Computed values

According to DFT-PBEsol, PdNi3Ge2 (P4mm) has an atomic volume of 13 Å³/atom.
According to r2SCAN+rVV10, Mn₈SeTe₇ (P3m1) (remark: not the ground state) has a total magnetic moment per atom of 2.5 μ_B/atom.